Computed values

According to harmonic transition-state theory on rev-vdW-DF2, the reaction Ru(chd)* + O* → Ru* + cyclo[CH(O)CH2CH2CHCHCH]* on Ru(10-15) (chd: 1,3-cyclohexadiene) (remark: this method missed its lab check on barriers; the barrier may be too low, as DFT didn't follow the whole path; the barrier may be far too high, as the path may not begin at the reactant's lowest pose; only an estimate, as no saddle converged) has a log10 of the forward rate constant in site⁻¹ s⁻¹ at 200 °C and unit coverages of -6.3, a log10 of the forward rate constant in site⁻¹ s⁻¹ at 300 °C and unit coverages of -2.8, a log10 of the forward rate constant in site⁻¹ s⁻¹ at 400 °C and unit coverages of -0.4 and a common logarithm of the rate constant of the back reaction in s⁻¹ per site, at 300 °C and unit coverages of 10.2.

According to harmonic transition-state theory on RPBE//rev-vdW-DF2, the surface reaction MoO2(C2H5)Cl* + H* ⟶ MoO2Cl* + C2H6* on the Mo(110) slab (remark: further bonds break past the saddle) has a log10 of the forward rate constant in site⁻¹ s⁻¹ at 200 °C and unit coverages of 4.7, a log10 of the forward rate constant in site⁻¹ s⁻¹ at 300 °C and unit coverages of 6.3, a log10 of the forward rate constant in site⁻¹ s⁻¹ at 400 °C and unit coverages of 7.4 and a common logarithm of the rate constant of the back reaction in s⁻¹ per site, at 300 °C and unit coverages of 4.5.

According to harmonic transition-state theory on optB88-vdW//rev-vdW-DF2, the reaction CHCHCHCHCHC* + O* → CCHCHCHCHC* + OH* on Rh(111) (remark: the same calculation in rev-vdW-DF2 missed its lab check on barriers) has a log10 of the forward rate constant in site⁻¹ s⁻¹ at 200 °C and unit coverages of -0.2, a log10 of the forward rate constant in site⁻¹ s⁻¹ at 300 °C and unit coverages of 2.2, a log10 of the forward rate constant in site⁻¹ s⁻¹ at 400 °C and unit coverages of 3.9 and a common logarithm of the rate constant of the back reaction in s⁻¹ per site, at 300 °C and unit coverages of 2.6.